Simulation summary

Crystal & Symmetry & System & Theory & Remark & Substitution energy [eV] \\
\hline
monoclinic GaAl7P7As & No. 8 & Sn(Al) (site 1 of 7), 1-in-14 replacement & HSE06 & - & 2.42 \\
Ga2Te5 & I4/m & Ti substituting for Te (4-fold site), 1 in 40 & LDA & doubtful: it includes the strain energy of another functional's geometry & 0.70 \\
hexagonal Nb5Ga4 & No. 193 & In(Ga) (9-fold site), 1-in-16 replacement & r2SCAN+SOC & doubtful: it includes the strain energy of another functional's geometry & 1.00 \\
triclinic AuCuSn2 & No. 2 & Sb(Sn) (site 3 of 3), 1-in-12 replacement & vdW-DF-cx & doubtful: it includes the strain energy of another functional's geometry & 0.26 \\
tetragonal Mg2AgInTe4 & No. 121 & Ge(In), 1-in-4 replacement & LDA & doubtful: it includes the strain energy of another functional's geometry & 1.26 \\
tetragonal CaMgSn6 & No. 123 & Ta(Ca), 1-in-4 replacement & PET-MAD-S 1.6 (machine-learned potential) & - & 3.39 \\
cubic W & No. 223 & Cu(W) (12-fold site), 1-in-32 replacement & PBEsol & - & 0.98 \\
alpha-Bi & - & Ag(Bi), 1-in-32 replacement & HSE06 & doubtful & 1.29 \\
tetragonal Pt2CuAl & No. 123 & Ag(Al), 1-in-8 replacement & PBEsol & - & 2.62 \\
cubic TiRh7 & No. 225 & Mg(Ti), 1-in-4 replacement & r2SCAN & doubtful & 1.29 \\
tetragonal YCoC & No. 131 & B(C), 1-in-8 replacement & PBEsol & - & 1.04 \\
Mg6Rh2Pt & P-3m1 & Ir substituting for Pt, 1 in 4 & LDA & doubtful: it includes the strain energy of another functional's geometry & 1.11 \\